{"compound": "NaAgIn₂Te₄", "space_group": "I4̄, no. 82", "system": "neutral point defect Na_Ag, 32-atom supercell, referenced to the pure elements", "method": "LDA", "remark": "doubtful: it includes the strain energy of another functional's geometry", "E_form [eV]": -1.45}
{"compound": "ScTi₂N₂", "space_group": "Immm, no. 71", "system": "(100) surface plane, slab thickness = 9.3 Å", "method": "LDA", "remark": "doubtful: it includes the strain energy of another functional's geometry", "specific surface energy [J/m²]": 2.89}
{"compound": "Zn₃S₂Te", "space_group": "Imm2, no. 44", "system": "(100) surface plane, slab thickness = 9.9 Å", "method": "r2SCAN+SOC", "specific surface energy [J/m²]": 0.38}
{"compound": "CrIr₃", "space_group": "Pm3̄m, no. 221", "system": "(111) surface plane, slab thickness = 8.7 Å", "method": "LDA (VWN)", "density of states within about 0.2 eV of the Fermi energy [states/eV per atom]": 1.101, "spin polarisation in the vicinity of the Fermi level [%]": 16.64, "largest on-site spin moment [Bohr magnetons]": 1.297}
{"compound": "ordered In₀.₇₅Ga₀.₂₅Se₀.₅S₀.₅", "space_group": "Cm, no. 8", "method": "r2SCAN+D3(BJ)", "directional harmonic mean hole mass ⟨1/mh*⟩⁻¹ [mₑ]": 0.428}
{"compound": "Ti₂Pt₂GaSb", "space_group": "I4̄2d, no. 122", "system": "(110) surface plane, slab thickness = 10.7 Å", "method": "HSE12s", "CBM depth below vacuum [eV]": 4.09}
{"compound": "PtCu₂Al", "space_group": "I4̄m2, no. 119", "method": "rev-vdW-DF2", "density of states within about 0.2 eV of the Fermi energy [states/eV per atom]": 0.337, "mean Fermi velocity ⟨vF⟩ [10⁵ m/s]": 7.972}
{"compound": "Y₉ZnGa₂", "space_group": "Cmmm, no. 65", "method": "PET-MAD-S 1.6 (machine-learned potential)", "heat of formation [eV/atom]": -0.29}